DFT results

According to DFT-r2SCAN, Al4NP2As (P-4m2, No. 115) has a density ρ of 3.010 g/cm³, a mean NN distance of 2.230 angstrom, a unit-cell parameter a of 3.731 angstrom, a c-axis length of 10.26 angstrom and a mean distance d_avg of the 4 nearest atoms from the Al site of 2.275 angstrom.

At the DFT-HSE06 level, BeCN2 (I-4m2, No. 119) (pressure: 2.5 GPa) shows a ΔV/V0 of -2.095 %.

According to DFT-PBEsol, TaWCo4 (Cmmm) has a volume of 12.3 Å^3/atom.

At the r2SCANh level, zinc-blende CdSe (F-43m) shows a calculated energy band gap of 1.54 eV. Experimentally, it has a band gap of 1.7 eV (sphalerite, 300 K, direct).

At the HSEsol+SOC level, cesium gold cadmium iodide (Cs2AuCdI) (P4/nmm, No. 129) shows an electronic DOS in a window of about ±0.2 eV centered on the Fermi energy of 0.246 states/eV per atom.

At the DFT-HSE06 level, MgTiAuLi intermetallic (F-43m, No. 216) shows a calculated Eg^dir of 0.989 eV.

According to r2SCAN+SOC, vanadium niobium silicide (V2NbSi2) (P4/mbm, No. 127) (constrained to the Ti2NbSi2 lattice) has an electronic DOS in a window of about ±0.2 eV centered on the Fermi energy of 0.741 states/eV per atom.

According to HISS, Li2BeSiTe4 (I-4, No. 82) (pressure: 2 GPa) has a volume of 25.7 Å^3/atom.

According to DFT-r2SCAN, titanium tin oxide (Ti6Sn2O) (Fm-3m, No. 225) has an electronic DOS in a window of about ±0.2 eV centered on the Fermi energy of 1.231 states/eV per atom.

At the DFT (LDA) level, chromium copper telluride (CrCuTe4) (P2/m, No. 10) (remark: doubtful: it includes the strain energy of another functional's geometry) shows an enthalpy of formation of 0.02 eV atom⁻¹.

According to PET-OMat-S (machine-learned potential), TaFeIr2 intermetallic (I-4m2, No. 119) (remark: not the ground state) has a minimum optical phonon frequency ω_min at the Γ point (imaginary modes negative) of 107.9 cm-1.

According to N12, La2Rh intermetallic (P-3m1, No. 164) has an electronic DOS in a window of about ±0.2 eV centered on the Fermi energy of 1.295 states/eV per atom, a mean Fermi velocity ⟨vF⟩ of 2.870 10⁵ m/s, a ħω_p (directional average) of 3.640 eV, an intraband plasma frequency ωp (E ∥ ab) of 3.726 eV, a Drude plasma energy ħω_p along the c axis of 3.460 eV and a bulk resistivity × MFP, directional mean of 13.55 10⁻¹⁶ Ω m².

According to rVV10, hexagonal GeSb4Te7 (P-3m1, No. 164) (+1.5% uniaxial strain parallel to [11-20]) (remark: without LO-TO splitting) has a highest-frequency Γ mode without LO–TO splitting of 157 cm-1.

At the DFT-HSE06 level, Na2SnH6 (Fm-3m) (remark: doubtful: it includes the strain energy of another functional's geometry) shows an enthalpy of formation of 0.15 eV atom⁻¹.

According to DFT-HSE06, HfMo2Se2Te4 (P-6m2) (remark: doubtful: it includes the strain energy of another functional's geometry) has an enthalpy of formation of -0.66 eV atom⁻¹.

At the SCAN+rVV10 level, Sn2GeSiO6 (R3) (remark: doubtful: it includes the strain energy of another functional's geometry) shows an enthalpy of formation of -2.06 eV atom⁻¹.